DFT results

hexagonal Co-Cu compound Co5Cu [P-6m2, #187], (11-20) surface, 6.2 Å thick film by DFT-r2SCAN => average distance from each atom to its closest neighbor 2.380 Å, slab thickness between the outermost nuclei 4.896 Å, min. internuclear distance 2.347 Å